{"formula": "amorphous InGaZnO4 with 6.9 OH/nm²", "case": "band of the torsion of OH bonded to Ga (mixed with the bend of OH bonded to two Zn; 2 modes per cell), 1.2 nm² cell", "xc": "rev-vdW-DF2", "remark": "not checked against measurements; one small patch, and a learned potential made the glass", "integrated IR absorption intensity per cell, polarised along the surface normal [km/mol]": 2.3}
{"formula": "α-cristobalite SiO2 cut along the (101) plane and hydroxylated to 4.9 Q³ Si–OH groups per nm²", "case": "etch step (*O)3HfF + HCl(g) → (*O)2HfClF···*OH (HCl adding across the Hf-O back bond; Hf in place of the reacting Si atom), 1.63 nm² cell", "xc": "r²SCAN+rVV10", "length of the newly formed Hf–Cl bond in the product [Å]": 2.45, "length of the newly formed O–H bond in the product [Å]": 0.98}